Computed values

1. SnCsI3 [Pnma, #62]: r2SCAN+rVV10 relative mass loss Δm/m0 for the first I removal step 30.1 %
2. LaNa3I3Br3 [P21/c, #14]: r2SCAN+rVV10 computed smallest direct gap 2.69 eV